SbSiTe3 in R-3, rhombohedral (scheme: MBD-FI, parts: layers) was studied in HSE06+MBD-FI (on r2SCAN+rVV10's structures), where its exfoliation energy in HSE06+MBD-FI equals 13.8 meV/Å².